Simulation summary

[DD-PBE0 on HSE06 geometries] monoclinic ZrO2 (P21/c), Al on Zr's site next to interstitial F, charge -1, spin 1/2, about C1 symmetry, nucleus: Zr with 7 O at 2.09 to 2.29 Å and 1 F at 2.15 Å, 2.21 Å from the atom with the most spin (remark: this charge is never the stable one): e²qQ/h (⁹¹Zr) = -27.3 MHz, ∫(ρ↑ − ρ↓) dV over the atom's Voronoi cell = -0.014 electrons